First-principles data

Formula & Space group & System & Method & Result \\
\hline
V$_2$CO$_2$ & - & sheet & r2SCAN & density of states within about 0.4 eV of the Fermi energy 0.512 states/eV per atom; spin polarization near E$_F$ 65.92 %; highest spin magnetic moment among all atomic sites 0.975 μ_B \\
C11b Cr2Al & I4/mmm & Pb substituting for Al, 1 in 9 & PBEsol & density of states within about 0.4 eV of the Fermi energy 0.809 states/eV per atom \\
Ta$_2$W$_3$C$_2$N$_3$ & P3m1, no. 156 & point defect H$_\text{N}$ (site 1 of 3), 16.7% H-doped & PBE & density of states within about 0.4 eV of the Fermi energy 0.207 states/eV per atom \\
MoCoB & P-62m & - & PBEsol & density of states within about 0.4 eV of the Fermi energy 0.835 states/eV per atom; spin polarization near E$_F$ -3.80 %; highest spin magnetic moment among all atomic sites 0.152 μ_B \\
hcp Li & - & - & LDA & density of states within about 0.4 eV of the Fermi energy 0.470 states/eV per atom \\
PtPdGeSi & Pmc2$_1$, no. 26 & - & optB88-vdW & density of states within about 0.4 eV of the Fermi energy 0.280 states/eV per atom \\
Pt$_4$Se$_5$Te$_3$ & P3m1, no. 156 & point defect Bi$_\text{Te}$ (site 1 of 3), substituted fraction x = 1/9 & optB88-vdW & density of states within about 0.4 eV of the Fermi energy 0.338 states/eV per atom \\
Ti$_3$CN$_2$ & P$\bar{3}$m1, no. 164 & point defect P$_\text{N}$, 25% P-doped & PBEsol & density of states within about 0.4 eV of the Fermi energy 0.411 states/eV per atom \\
ZrTa$_5$C$_6$ & P$\bar{3}$m1, no. 164 & - & PBEsol & density of states within about 0.4 eV of the Fermi energy 0.301 states/eV per atom \\
Ti$_3$TaAl$_8$ & Cm, no. 8 & - & r2SCAN & density of states within about 0.4 eV of the Fermi energy 0.393 states/eV per atom \\
NbSSe & - & sheet & rSCAN & density of states within about 0.4 eV of the Fermi energy 0.544 states/eV per atom \\
Nb$_4$AlC$_3$ MAX phase & - & - & PBE & density of states within about 0.4 eV of the Fermi energy 0.295 states/eV per atom \\